Al2 Ga1 Sb3 [P3m1] / WC / volume 28.9 Å³ per atom
In3GaTe2Se2 [C2], -1.6% uniaxial strain along [001] / PBEsol / calculated electronic band gap 0.00 eV
ScGaN2 [P-4m2] / PBEsol / calculated smallest valence-to-conduction band gap at the same k-point 2.774 eV
Cu3 O12 Ti4 Y1 [Im-3], +0.8% uniaxial strain along [111] / PBEsol / near-Fermi-level density of states (DOS, window half-width ≈ 0.4 eV) 0.343 states/eV per atom / highest spin moment of any atom 0.000 Bohr magnetons
Ni1 Ru1 Si2 [P21] / PET-OMat-S (machine-learned potential) / enthalpy of formation -0.59 eV per atom
Hf1 O6 Pb2 Sn1 [I4mm] / LDA / electron band mass 0.32 m_e
C1 K1 O1 P1 [R3m] / PBEsol / total (electronic + ionic) dielectric constant 6.0
D022 TiAl3 / LDA / enthalpy of formation -0.44 eV per atom [observed: formation enthalpy -146.4 kJ/mol (DO22, 298 K)]
ordered Ga0.625Al0.375Se [P3m1], -1% biaxial strain in the (0001) plane / PBE+D3(BJ) (remark: without LO-TO splitting) / maximum zone-center phonon frequency (no LO-TO splitting) 419 cm⁻¹
Tb1 Te2 [P4/nmm] / PBEsol / lattice constant a 4.360 Å / lattice parameter c 8.900 Å / ρ_calc 8.131 g cm⁻³ / mean distance to the closest neighbouring atom 3.140 Å / distance from tellurium to the closest atom in its first coordination shell 3.083 Å / longest Te–neighbour distance in the first coordination sphere 3.276 Å
ordered Ge0.5Si0.5O2 [Cmmm], -1% biaxial strain in the (100) plane / rigid-ion Morse (force field) / strain energy per atom 3.229 meV/atom / direction-averaged in-plane stress σip (positive for tension) -5.929 GPa
ordered SnSe0.5S0.5 [Pmc21] / MACE-MPA-0 (machine-learned potential) / enthalpy of formation -0.43 eV per atom
Hf3 S6 Se2 Zr1 [Pm], +3% biaxial strain in the (001) plane / HSE06 / calculated smallest valence-to-conduction band gap at the same k-point 1.539 eV
Nb1 O4 Y1 [P21] / HSE03 / calculated smallest valence-to-conduction band gap at the same k-point 4.129 eV [observed: Nb1 O4 Y1 (C2/c): optical gap 4.4 eV (luminescence excitation spectrum)]
ordered In0.5Al0.5N [P3m1], +1.5% uniaxial strain along [1-100] / PBEsol / calculated electronic band gap 0.89 eV [observed: In0.5Al0.5N (alloy, wurtzite, P63mc): optical gap 2.56 eV (film, sputtered on sapphire, degenerate n-type 10^20-10^21 cm-3, Burstein-Moss shifted)]
cuprite (Cu2O) / SevenNet-l3i5 (machine-learned potential) / minimum optical phonon frequency ω_min at the Γ point (imaginary modes negative) 55.04 cm⁻¹
PbSrSn2O6 [I-42m] / r2SCAN / hole effective mass (harmonic mean over directions) 1.417 m_e
Ga6 Ni2 Ti3 [Pmmn] / PBE / magnetization M 0.00 μB per atom
Ni / PBE / near-Fermi-level density of states (DOS, window half-width ≈ 0.2 eV) 1.696 states/eV per atom / Fermi velocity averaged over the Fermi surface 2.794 10⁵ m/s / spin polarization around the Fermi energy -79.91 % / isotropic shear modulus μ (Hill approximation) 94.31 GPa / Hill-averaged Young's modulus 243.7 GPa / C11 274.1 GPa [observed: shear modulus 80 GPa, Young's modulus 215 GPa (99% Ni), C11 248.1 GPa (fcc, 298 K)]
Ge2 Mg1 Mn1 N4 [Cm] / MACE-MPA-0 (machine-learned potential) (remark: not the ground state) / minimum optical phonon frequency ω_min at the Γ point (imaginary modes negative) -166.6 cm⁻¹
CaCNAs [R3m] / MACE-MPA-0 (machine-learned potential) (remark: without LO-TO splitting) / maximum zone-center phonon frequency (no LO-TO splitting) 1820 cm⁻¹
O6 Pb1 Sr1 Zr2 [Pmm2], on the lattice of CaPbZr2O6 / HSE06@PBE / calculated electronic band gap 4.91 eV
ScAlN2 [Cm], +3% uniaxial strain along [001], other dimensions held / LAK (remark: doubtful) / hole effective mass (harmonic mean over directions) 2.516 m_e
MgZn2Te3 [P-4m2], +2.25% shear strain between [100] and [001] / PBEsol / electron band mass 0.11 m_e
rock salt ZrN, at 7.5 GPa / PBEsol (remark: without LO-TO splitting) / maximum zone-center phonon frequency (no LO-TO splitting) 526 cm⁻¹
Ag2 Cu3 Pd1 Sn2 [Pm], +3% shear strain between [010] and [001] / PBE / mean distance to the closest neighbouring atom 2.751 Å / distance from palladium to the closest atom in its first coordination shell 2.766 Å / longest Pd–neighbour distance in the first coordination sphere 3.039 Å
Cl4 F2 K3 Sc1 [I4/mmm] / PET-MAD-S 1.6 (machine-learned potential) / minimum optical phonon frequency ω_min at the Γ point (imaginary modes negative) -43.43 cm⁻¹
CuAu-ordered AlGaN2 [P-4m2], +2% biaxial strain in the (001) plane / LDA / volume 11.1 Å³ per atom
ZrSi3O8 [C2], +1.5% shear strain between [010] and [100] / HSE06@PBE / calculated smallest valence-to-conduction band gap at the same k-point 6.963 eV
Hg1 Se1 Sn1 Te1, 2D slab, +0.75% biaxial strain in its plane / PET-OMat-S (machine-learned potential) / strain energy per atom 0.574 meV/atom / average in-plane stress (tensile positive) 0.292 N/m
alpha-Ga4GeO8 / BLYP / hole effective mass (harmonic mean over directions) 3.083 m_e
EuNb2O6 [P4/mmm], +1% uniaxial strain along [001] / PBEsol / highest spin moment of any atom 6.418 Bohr magnetons / strain energy per atom 1.304 meV/atom / uniaxial normal stress (compression negative) 3.251 GPa